Simulation summary

1. Na2Cd3S6 (C2): derived from G₀W₀@HSE06 G0W0 correction to the HSE06 band gap 0.74 eV
2. CdTe (Pm-3n), start: HSE06: derived from G₀W₀@HSE06 G0W0 correction to the HSE06 band gap 0.44 eV
3. Na2CdOF2 (P4/nmm): derived from G₀W₀@HSE06 G0W0 correction to the HSE06 band gap 0.93 eV
4. B3NO6 (P1): derived from G₀W₀@HSE06 G0W0 correction to the HSE06 band gap 2.94 eV
5. NaAgF2 (P63/mmc): derived from G₀W₀@HSE06 G0W0 correction to the HSE06 band gap 1.84 eV
6. (NO2)2Zr4(NO3)(PO4)2(OH)F10 (P1), start: HSE06: derived from G₀W₀@HSE06 G0W0 correction to the HSE06 band gap 3.62 eV
7. BePdW2O8 (P42/m), start: HSE06: derived from G₀W₀@HSE06 G0W0 correction to the HSE06 band gap 1.41 eV
8. GaTe3Cl4 (P1), start: HSE06: derived from G₀W₀@HSE06 G0W0 correction to the HSE06 band gap 0.99 eV
9. K4PbO4 (P-1), start: HSE06: derived from G₀W₀@HSE06 G0W0 correction to the HSE06 band gap 1.36 eV
10. NaInO2 (R-3m): derived from G₀W₀@HSE06 G0W0 correction to the HSE06 band gap 1.09 eV
11. Na15Sn4ReO18F2 (P-1): derived from G₀W₀@HSE06 G0W0 correction to the HSE06 band gap 1.39 eV
12. K8Pb2O7(O2) (P1): derived from G₀W₀@HSE06 G0W0 correction to the HSE06 band gap 1.63 eV
13. Sc2Ge2TeF13 (P-1), start: HSE06: derived from G₀W₀@HSE06 G0W0 correction to the HSE06 band gap 2.14 eV
14. K2Ba(O2)2 (I4/mmm): derived from G₀W₀@HSE06 G0W0 correction to the HSE06 band gap 1.17 eV